DFT results

DFT-r2SCAN predicts that Cu2MgSiS4 [Pmn21] has a Wulff area ratio A_{hkl}/A_total for the dominant form of 36 %, a weighted surface energy of the Wulff shape of 0.41 J m-2 and a formation energy of a 5 nm nanoparticle of -0.776 eV/atom.
DFT-r2SCAN predicts that Pt₂RhSi [Cmcm, orthorhombic] has a magnetic moment per atom of 0.0 μ_B/atom.
DFT-r2SCAN gives Hg₃Ga₂S₆ [P2₁, monoclinic] a calculated Eg of 1.4 eV.
HSE06+D3 gives Zn9O8(OH)F [P1] a calculated Eg of 2.5 eV.